Simulation summary

Within DFT-r2SCAN, Tb(IO3)3 [P21/c] is found to have an electron effective mass at 5° from the a axis of 1.3 m₀, a m_e*[010] of 2.7 m₀ and an effective mass of electrons at an angle of 5° to the normal of the ab plane of 6.6 m₀.
C14H14N2O4 [P-1] was studied in r2SCAN+rVV10, where its heat of formation equals -0.29 eV/atom.
Within r2SCAN+rVV10, ordered Mg0.5Cd0.5Se [Pc] is found to have an energy spacing of the two uppermost valence bands of 0.01 eV.
YTeI [Pmmn] was studied in r2SCAN+rVV10, where its ∂E_g/∂p equals -143 meV/GPa, its theoretical change in band gap per unit volumetric strain equals 2.61 eV, its theoretical direct band gap deformation potential ∂E_g,dir/∂ln V equals 2.15 eV and its K equals 18.2 GPa.